Relaxed structures from a DFT study of O on Sb's site at the Al core of the 90° Shockley partial in AlSb (F-43m)

They can include metastable forms and reference structures, such as a clean host or a free molecule. Learned potentials proposed many of the starting structures, and made any amorphous part.

The defect in the dipole's cell (Al288OSb287, charge -1), relaxed in r2SCAN:
576
Lattice="21.3824 -21.4636 0.0156 23.9224 21.4636 -0.0279 0 0 17.4789" pbc="T T T"
Sb 22.265 -18.338 0.015
Al 24.767 -17.433 0.014
Sb 17.077 -14.752 0.018
Sb 24.643 -14.755 0.009
Al 19.608 -13.855 0.017
Sb 11.963 -11.18 0.034
Sb 19.568 -11.174 0.017
Al 14.508 -10.274 0.007
Al 22.095 -10.281 0.01
Sb 22.129 -7.602 0.012
Sb 29.624 -7.604 -0.002
Al 32.139 -6.751 0.021
Al 17.099 -6.695 0.012
Al 24.651 -6.698 0.004
Al 9.44 -6.588 0.032
Sb 32.199 -4.072 0.021
Sb 17.22 -4.021 0.012
Sb 24.778 -4.017 0.003
Sb 9.436 -3.891 0.037
Al 4.213 -3.114 0.029
Al 19.778 -3.134 0.003
Al 27.304 -3.111 -0.006
Sb 20.124 -0.47 0.003
Al 1.27 0.456 0.036
Sb 23 3.121 -0.006
Sb 38.593 3.084 0.017
Sb 15.506 3.157 -0.009
Al 18.013 4.003 -0.005
Al 25.539 4.04 -0.004
Al 41.122 4.033 -0.005
Sb 18.153 6.675 0.001
Sb 25.68 6.717 0.001
Sb 33.323 6.65 0.04
Al 20.657 7.58 -0.002
Al 28.219 7.613 0.009
Al 35.871 7.577 0.009
Sb 13.223 10.263 -0.014
Sb 20.714 10.255 0.005
Sb 28.281 10.299 0.007
Al 15.725 11.12 0.029
Al 23.219 11.174 -0.001
Al 30.818 11.21 0.024
Sb 23.199 13.854 -0.003
Sb 30.829 13.905 0.01
Al 18.195 14.669 -0.007
Al 25.713 14.76 -0.002
Sb 25.614 17.438 -0.012
Al 20.564 18.311 -0.014
Al 12.005 -2.857 0.121
Sb 3.829 -0.447 0.109
Al 14.775 0.558 0.06
Al 33.296 3.947 0.092
Sb 15.703 13.781 0.075
Al 34.722 -3.279 0.216
Al 12.214 -0.241 0.259
Sb 35.257 -0.668 0.738
Sb 37.905 -0.667 1.936
Sb 11.833 2.9 2.023
Sb 31.338 -0.499 2.128
Sb 16.29 -0.416 2.123
Al 26.442 0.466 2.108
Al 14.21 4.026 2.142
Al 7.088 4.082 2.136
Al 9.477 7.666 2.137
Sb 18.5 -18.326 2.198
Al 21.017 -17.423 2.199
Sb 20.88 -14.751 2.198
Sb 28.376 -14.716 2.163
Al 15.761 -13.896 2.205
Al 23.395 -13.857 2.193
Sb 15.755 -11.197 2.205
Sb 23.349 -11.181 2.191
Sb 30.826 -11.15 2.173
Al 33.352 -10.356 2.182
Al 18.295 -10.284 2.205
Al 25.856 -10.271 2.19
Al 10.695 -10.234 2.221
Sb 33.344 -7.707 2.187
Sb 18.335 -7.596 2.213
Sb 25.883 -7.598 2.187
Sb 10.72 -7.528 2.217
Al 13.294 -6.674 2.177
Al 20.877 -6.704 2.198
Al 28.395 -6.716 2.181
Sb 5.565 -3.958 2.212
Sb 13.374 -4.016 2.159
Sb 21.004 -4.024 2.203
Sb 28.493 -4.038 2.179
Al 38.271 -3.31 2.193
Al 31.005 -3.176 2.201
Al 15.942 -3.081 2.179
Al 23.544 -3.114 2.184
Al 8.114 -2.998 2.224
Sb 23.878 -0.445 2.167
Sb 7.986 -0.295 2.245
Al 18.846 0.424 2.157
Al 5.289 0.475 2.186
Al 42.818 0.473 2.157
Sb 4.635 3.109 2.169
Sb 19.233 3.091 2.172
Sb 26.813 3.129 2.169
Al 37.186 3.892 2.199
Al 21.748 4.009 2.174
Al 29.396 4 2.18
Sb 37.135 6.61 2.186
Sb 14.405 6.697 2.173
Sb 21.901 6.687 2.18
Sb 29.494 6.688 2.186
Al 16.911 7.553 2.184
Al 24.417 7.609 2.183
Al 32.053 7.563 2.234
Sb 16.959 10.222 2.204
Sb 24.484 10.291 2.184
Sb 32.091 10.269 2.207
Al 19.454 11.134 2.188
Al 27.009 11.204 2.187
Sb 19.434 13.809 2.19
Sb 27.009 13.89 2.182
Al 21.927 14.73 2.181
Al 29.541 14.816 2.19
Sb 21.819 17.407 2.17
Al 24.312 18.324 2.168
Sb 23.958 20.997 2.173
Al 35.839 -6.861 2.301
Sb 34.532 3.036 2.327
Sb 35.804 -4.208 2.429
Al 33.789 0.456 2.657
Sb 12.588 -0.427 3.705
Al 38.923 0.452 4.24
Al 10.762 4.098 4.158
Al 12.188 -2.981 4.336
Sb 27.574 -0.451 4.328
Sb 41.512 -0.466 4.28
Sb 3.891 -0.441 4.313
Al 15.058 0.385 4.344
Al 1.335 0.459 4.328
Al 30.083 0.462 4.257
Sb 15.485 3.072 4.292
Al 17.983 3.977 4.346
Al 41.117 4.024 4.348
Sb 10.711 6.763 4.293
Al 13.204 7.619 4.347
Al 20.564 18.328 4.347
Sb 22.278 -18.342 4.376
Al 24.781 -17.443 4.375
Sb 17.073 -14.763 4.386
Sb 24.641 -14.769 4.373
Al 19.606 -13.865 4.382
Al 27.137 -13.863 4.363
Sb 11.962 -11.192 4.399
Sb 19.57 -11.186 4.382
Sb 27.08 -11.195 4.368
Al 14.501 -10.261 4.396
Al 22.096 -10.289 4.376
Al 29.58 -10.314 4.363
Sb 29.576 -7.661 4.369
Sb 14.528 -7.568 4.396
Sb 22.133 -7.611 4.375
Al 32.099 -6.892 4.372
Al 17.074 -6.656 4.394
Al 24.65 -6.7 4.369
Al 9.461 -6.544 4.403
Sb 32.095 -4.255 4.363
Sb 39.498 -4.109 4.405
Sb 17.166 -3.965 4.407
Sb 24.773 -4.024 4.364
Sb 9.505 -3.824 4.407
Al 4.194 -3.12 4.376
Al 19.742 -3.111 4.384
Al 27.293 -3.124 4.36
Sb 20.025 -0.44 4.399
Al 22.611 0.451 4.361
Sb 22.995 3.115 4.356
Sb 30.652 3.095 4.392
Sb 38.569 3.11 4.364
Sb 8.254 3.264 4.353
Al 25.539 4.027 4.352
Sb 33.317 6.637 4.446
Sb 18.142 6.656 4.365
Sb 25.682 6.709 4.361
Al 20.646 7.566 4.362
Al 28.222 7.611 4.365
Al 35.87 7.561 4.381
Sb 20.708 10.242 4.367
Sb 13.209 10.274 4.365
Sb 28.287 10.301 4.367
Al 15.726 11.093 4.395
Al 23.211 11.166 4.368
Al 30.825 11.222 4.381
Sb 15.72 13.746 4.443
Sb 23.193 13.846 4.364
Sb 30.847 13.925 4.372
Al 18.192 14.682 4.384
Al 25.706 14.754 4.362
Sb 25.601 17.431 4.351
Al 33.282 3.932 4.512
Al 34.517 -3.304 4.607
Al 8.876 0.677 4.674
Sb 34.009 -0.683 5.144
Al 11.233 0.61 5.75
Sb 31.346 -0.668 6.308
Sb 11.884 3.16 6.382
Sb 30.832 -11.184 6.54
Al 25.844 -10.29 6.549
Al 30.959 -3.3 6.535
Al 23.554 -3.115 6.549
Sb 37.913 -0.515 6.475
Sb 23.874 -0.447 6.535
Al 26.41 0.482 6.525
Al 42.822 0.456 6.459
Sb 19.217 3.092 6.538
Sb 26.79 3.143 6.546
Al 14.372 4.017 6.494
Al 21.743 3.999 6.538
Al 29.358 4.03 6.549
Sb 14.425 6.691 6.521
Sb 21.896 6.68 6.546
Al 9.484 7.616 6.489
Al 24.415 7.591 6.546
Sb 26.975 13.852 6.548
Al 21.935 14.743 6.547
Al 29.501 14.757 6.549
Sb 21.829 17.425 6.534
Al 24.325 18.338 6.535
Sb 24.015 21.018 6.491
Sb 18.478 -18.342 6.56
Al 21.003 -17.443 6.561
Sb 20.871 -14.767 6.566
Sb 28.363 -14.716 6.567
Al 15.806 -13.854 6.577
Al 23.388 -13.873 6.56
Sb 15.779 -11.171 6.576
Sb 23.338 -11.196 6.561
Al 18.314 -10.272 6.566
Al 33.343 -10.34 6.566
Al 10.697 -10.241 6.584
Sb 33.339 -7.686 6.58
Sb 18.352 -7.592 6.561
Sb 25.864 -7.619 6.555
Sb 10.71 -7.533 6.586
Al 35.846 -6.857 6.636
Al 28.375 -6.751 6.555
Al 20.889 -6.702 6.558
Al 13.262 -6.612 6.581
Sb 28.444 -4.087 6.553
Sb 5.485 -4.032 6.564
Sb 21.018 -4.026 6.551
Sb 13.31 -3.915 6.598
Al 38.234 -3.198 6.567
Al 8.004 -3.078 6.558
Al 15.903 -3.039 6.613
Sb 7.408 -0.456 6.616
Al 4.926 0.44 6.593
Al 18.721 0.438 6.596
Sb 4.61 3.117 6.556
Al 37.282 4.013 6.586
Al 7.076 4.085 6.555
Sb 29.48 6.711 6.559
Sb 37.194 6.697 6.564
Al 16.926 7.563 6.553
Al 32.034 7.594 6.601
Sb 16.965 10.229 6.579
Sb 24.473 10.272 6.55
Sb 32.083 10.29 6.574
Al 19.466 11.126 6.553
Al 26.996 11.172 6.552
Sb 19.451 13.795 6.554
Sb 35.817 -4.202 6.717
Sb 16.089 -0.36 6.726
Sb 34.739 3.085 6.703
Al 35.48 0.5 7.023
Sb 11.191 -0.414 8.321
Sb 27.738 -0.444 8.646
Al 39.177 0.441 8.603
Al 30.336 0.46 8.608
Al 10.748 4.083 8.596
Al 24.754 -17.44 8.748
Sb 24.639 -14.761 8.747
Al 27.125 -13.813 8.734
Sb 27.093 -11.148 8.737
Al 22.096 -10.283 8.746
Al 29.606 -10.28 8.721
Sb 14.54 -7.568 8.748
Sb 22.131 -7.603 8.746
Sb 29.626 -7.61 8.737
Al 17.095 -6.692 8.749
Al 24.651 -6.695 8.739
Sb 39.494 -4.133 8.725
Sb 17.218 -4.016 8.741
Sb 24.779 -4.014 8.736
Al 19.778 -3.127 8.74
Al 27.303 -3.107 8.731
Al 11.81 -3.016 8.675
Sb 20.103 -0.462 8.708
Sb 41.691 -0.47 8.683
Al 22.639 0.456 8.707
Sb 8.302 3.112 8.707
Sb 22.995 3.12 8.726
Sb 30.682 3.117 8.708
Sb 15.588 3.235 8.727
Al 25.534 4.035 8.731
Al 41.125 4.027 8.735
Al 18.082 4.055 8.735
Sb 10.71 6.743 8.67
Sb 18.183 6.716 8.741
Sb 25.672 6.71 8.737
Al 13.215 7.59 8.704
Al 20.682 7.601 8.736
Al 28.211 7.599 8.747
Al 35.871 7.577 8.749
Sb 13.214 10.246 8.72
Sb 20.723 10.272 8.743
Sb 28.264 10.281 8.745
Al 23.226 11.18 8.736
Sb 23.197 13.858 8.735
Sb 30.781 13.862 8.746
Al 18.194 14.667 8.73
Al 25.709 14.757 8.735
Sb 25.602 17.434 8.727
Al 20.569 18.31 8.723
Sb 22.256 -18.346 8.753
Sb 17.08 -14.759 8.763
Al 19.61 -13.859 8.754
Sb 11.96 -11.178 8.774
Sb 19.57 -11.178 8.753
Al 14.501 -10.261 8.76
Al 32.14 -6.754 8.757
Al 9.383 -6.663 8.772
Sb 32.201 -4.074 8.759
Sb 9.293 -3.985 8.774
Al 4.198 -3.124 8.762
Sb 3.818 -0.456 8.834
Al 1.265 0.448 8.767
Al 8.686 0.421 8.773
Sb 38.595 3.081 8.756
Al 33.295 3.947 8.83
Sb 33.322 6.651 8.779
Al 15.719 11.111 8.763
Al 30.799 11.178 8.762
Sb 15.701 13.774 8.812
Al 34.724 -3.281 8.954
Al 15.02 0.649 9.089
Sb 35.261 -0.669 9.478
Al 12.679 0.654 10.288
Sb 37.911 -0.669 10.673
Sb 13.317 -3.857 10.834
Al 26.45 0.469 10.837
Sb 11.915 3.194 10.797
Al 9.476 7.634 10.848
Sb 18.5 -18.332 10.939
Al 21.015 -17.427 10.94
Sb 20.88 -14.754 10.937
Sb 28.365 -14.718 10.899
Al 15.76 -13.894 10.946
Al 23.393 -13.858 10.93
Sb 15.755 -11.192 10.947
Sb 23.349 -11.182 10.928
Sb 30.829 -11.175 10.9
Al 33.349 -10.36 10.916
Al 18.298 -10.287 10.94
Al 25.854 -10.267 10.922
Sb 33.343 -7.711 10.924
Sb 18.339 -7.601 10.943
Sb 25.883 -7.594 10.922
Al 20.88 -6.706 10.932
Al 28.395 -6.713 10.916
Al 13.268 -6.572 10.898
Sb 21.013 -4.026 10.931
Sb 28.493 -4.035 10.915
Al 38.273 -3.312 10.932
Al 31.006 -3.175 10.938
Al 15.969 -3.081 10.915
Al 23.551 -3.112 10.918
Sb 31.335 -0.497 10.863
Sb 23.89 -0.443 10.884
Al 42.826 0.468 10.9
Sb 4.611 3.11 10.916
Sb 19.268 3.108 10.921
Sb 26.815 3.133 10.906
Al 37.187 3.892 10.938
Al 21.777 4.019 10.921
Al 29.398 4.002 10.919
Al 7.066 4.083 10.856
Al 14.368 4.145 10.89
Sb 37.135 6.611 10.926
Sb 21.913 6.695 10.922
Sb 29.496 6.691 10.926
Sb 14.443 6.789 10.918
Al 16.955 7.599 10.927
Al 24.426 7.61 10.925
Sb 16.975 10.257 10.945
Sb 24.482 10.29 10.925
Sb 32.094 10.274 10.947
Al 19.471 11.154 10.929
Al 27.005 11.194 10.929
Sb 19.44 13.824 10.931
Sb 26.992 13.876 10.925
Al 21.933 14.738 10.923
Al 29.52 14.788 10.935
Sb 21.822 17.413 10.912
Al 24.316 18.326 10.913
Sb 23.97 21 10.922
Al 10.7 -10.228 10.963
Sb 10.719 -7.516 10.955
Al 35.839 -6.864 11.039
Sb 5.518 -3.992 10.958
Al 8.05 -3.04 11.002
Sb 16.509 -0.461 10.991
Al 19.005 0.433 10.951
Al 5.151 0.459 10.994
Al 32.055 7.566 10.974
Sb 34.531 3.037 11.065
Sb 35.805 -4.21 11.168
Sb 7.758 -0.36 11.151
Al 33.787 0.456 11.394
Sb 12.638 -0.332 12.934
Sb 41.512 -0.465 13.021
Al 30.084 0.464 12.994
Al 38.923 0.452 12.978
Al 10.718 4.135 13.001
Sb 10.711 6.791 13.03
Sb 22.271 -18.34 13.124
Al 24.771 -17.436 13.122
Sb 17.075 -14.765 13.122
Sb 24.636 -14.763 13.115
Al 19.607 -13.865 13.12
Al 27.129 -13.849 13.095
Sb 11.964 -11.184 13.14
Sb 19.572 -11.186 13.119
Sb 27.077 -11.184 13.102
Al 22.097 -10.288 13.113
Al 29.583 -10.316 13.089
Al 14.492 -10.225 13.121
Sb 29.576 -7.662 13.101
Sb 22.134 -7.61 13.112
Sb 14.513 -7.514 13.111
Al 32.099 -6.892 13.109
Al 17.082 -6.672 13.127
Al 24.651 -6.698 13.107
Al 9.469 -6.543 13.148
Sb 32.094 -4.255 13.1
Sb 39.498 -4.106 13.146
Sb 17.186 -3.991 13.133
Sb 24.774 -4.021 13.102
Al 4.188 -3.127 13.139
Al 19.765 -3.119 13.117
Al 27.295 -3.121 13.098
Al 12.182 -2.974 13.106
Sb 3.848 -0.451 13.141
Sb 27.573 -0.447 13.065
Al 15.217 0.4 13.148
Al 1.307 0.459 13.109
Al 22.7 0.452 13.114
Sb 15.524 3.095 13.051
Sb 23.017 3.123 13.106
Sb 30.653 3.097 13.131
Sb 38.569 3.11 13.104
Sb 8.225 3.274 13.08
Al 18.023 3.993 13.097
Al 25.555 4.034 13.097
Al 41.117 4.022 13.087
Sb 18.157 6.671 13.111
Sb 25.691 6.716 13.105
Al 13.209 7.644 13.098
Al 20.661 7.574 13.106
Al 28.229 7.616 13.108
Al 35.873 7.567 13.12
Sb 20.713 10.25 13.108
Sb 13.207 10.294 13.108
Sb 28.292 10.307 13.11
Al 15.729 11.102 13.139
Al 23.216 11.169 13.111
Al 30.831 11.227 13.123
Sb 23.193 13.847 13.108
Sb 30.851 13.931 13.115
Al 18.194 14.686 13.126
Al 25.705 14.751 13.109
Sb 25.596 17.428 13.101
Al 20.565 18.329 13.09
Sb 9.506 -3.818 13.155
Sb 20.155 -0.458 13.166
Sb 33.319 6.643 13.187
Sb 15.72 13.753 13.185
Al 34.516 -3.304 13.344
Al 33.283 3.936 13.251
Al 8.823 0.697 13.463
Sb 34.006 -0.682 13.881
Al 11.005 0.802 14.885
Sb 31.344 -0.667 15.047
Sb 37.909 -0.513 15.213
Al 42.806 0.458 15.21
Sb 11.88 3.291 15.215
Al 14.395 4.052 15.245
Al 9.48 7.645 15.232
Sb 18.476 -18.339 15.303
Al 21 -17.437 15.307
Sb 20.87 -14.761 15.309
Sb 28.359 -14.681 15.298
Al 23.387 -13.867 15.303
Al 15.804 -13.848 15.306
Sb 15.777 -11.163 15.294
Sb 23.337 -11.191 15.302
Sb 30.83 -11.161 15.276
Al 18.316 -10.275 15.304
Al 25.845 -10.286 15.29
Al 33.345 -10.328 15.313
Al 10.705 -10.227 15.327
Sb 33.339 -7.676 15.322
Sb 18.354 -7.597 15.301
Sb 25.863 -7.616 15.294
Sb 10.732 -7.515 15.327
Al 28.376 -6.752 15.29
Al 20.891 -6.707 15.298
Al 13.277 -6.571 15.324
Sb 28.442 -4.087 15.291
Sb 5.517 -4.016 15.316
Sb 21.023 -4.031 15.294
Al 30.958 -3.3 15.274
Al 38.232 -3.195 15.307
Al 8.048 -3.069 15.338
Al 15.937 -3.062 15.334
Al 23.561 -3.117 15.292
Sb 23.91 -0.451 15.303
Al 18.841 0.435 15.332
Al 26.435 0.483 15.278
Sb 4.62 3.131 15.297
Sb 19.233 3.098 15.291
Sb 26.801 3.146 15.292
Al 21.757 4.007 15.287
Al 29.365 4.036 15.292
Al 37.281 4.014 15.324
Al 7.074 4.13 15.289
Sb 14.428 6.72 15.266
Sb 21.903 6.686 15.292
Sb 29.486 6.717 15.302
Sb 37.194 6.698 15.302
Al 16.932 7.574 15.296
Al 24.422 7.599 15.29
Al 32.039 7.603 15.343
Sb 16.969 10.238 15.322
Sb 24.48 10.279 15.294
Sb 32.091 10.301 15.317
Al 19.469 11.129 15.295
Al 27.004 11.182 15.296
Sb 19.452 13.797 15.296
Sb 26.99 13.863 15.292
Al 21.935 14.744 15.29
Al 29.518 14.771 15.299
Sb 21.826 17.424 15.278
Al 24.321 18.338 15.283
Sb 23.99 21.016 15.258
Al 35.847 -6.852 15.378
Sb 13.326 -3.868 15.38
Sb 16.261 -0.398 15.444
Al 4.966 0.46 15.381
Sb 34.739 3.086 15.441
Sb 35.816 -4.198 15.457
Sb 7.466 -0.446 15.452
Al 35.476 0.5 15.76
O 10.753 0.339 16.717
Al 39.166 0.444 17.345
Al 9.039 0.604 17.338
Sb 41.675 -0.47 17.428
Sb 27.746 -0.448 17.401
Al 30.341 0.458 17.353
Sb 8.332 3.208 17.425
Sb 10.709 6.831 17.427
Al 27.128 -13.807 17.483
Sb 27.093 -11.143 17.479
Al 29.605 -10.272 17.464
Sb 14.551 -7.59 17.471
Sb 39.491 -4.131 17.465
Al 22.652 0.454 17.466
Sb 30.685 3.116 17.45
Al 10.782 4.192 17.47
Al 13.225 7.612 17.46
